According to LDA on r²SCAN+rVV10 geometries, a freestanding (001)-oriented film of θ-phase Al2O3 (C2/m, 6 cation layers thick) (Miller indices referred to a 11.8 × 2.9 × 5.6 Å cell, 2×1 surface cell, 1 H2O adsorbed per 34 Å² cell on each surface) (remark: not checked against measurements) has an E − E(bulk R-3c corundum + free H2O) at 0 K of 248.3 meV per cation and an energy of the crystal that it was cut from relative to the bulk α (corundum, R-3c) phase of 127.8 meV per cation.